Calculated properties

- Zn$_{2}$SeTe (space group P3m1, #156): LDA ΔH$_{f}$ -0.52 eV per atom
- NbTiMo$_{4}$ (space group P3m1, #156): PET-MAD-S 1.6 (machine-learned potential) ΔH$_{f}$ -0.10 eV per atom
- BaNaMg$_{2}$In$_{2}$ (space group P$\bar{3}$m1, #164): vdW-DF-cx ΔH$_{f}$ -0.23 eV per atom
- TaW3Se7Te (space group P3m1): MS1 (remark: doubtful: it includes the strain energy of another functional's geometry) ΔH$_{f}$ -0.49 eV per atom
- SrMgPt$_{2}$Al (space group I$\bar{4}$m2, #119): PBEsol ΔH$_{f}$ -0.84 eV per atom
- KNaSe6At2 (space group R3): PET-MAD-S 1.6 (machine-learned potential) ΔH$_{f}$ -0.34 eV per atom
- V$_{8}$Rh (space group I4/mmm, #139): r2SCAN+SOC (remark: doubtful: it includes the strain energy of another functional's geometry) ΔH$_{f}$ -0.19 eV per atom
- CsInF$_{3}$ (space group Fm$\bar{3}$m, #225): r2SCAN ΔH$_{f}$ -2.72 eV per atom
- Cr$_{2}$Ni (space group Fd$\bar{3}$m, #227): RPA@r2SCAN (remark: doubtful: it includes the strain energy of another functional's geometry) ΔH$_{f}$ 0.38 eV per atom
- CsLiSe (space group P4$_{2}$/mmc, #131): PBEsol ΔH$_{f}$ -0.76 eV per atom
- Cs$_{2}$SeN$_{2}$ (space group R$\bar{3}$m, #166): LDA ΔH$_{f}$ -0.77 eV per atom
- SrMgOTe (space group P6$_{3}$mc, #186): HSE06 ΔH$_{f}$ -2.01 eV per atom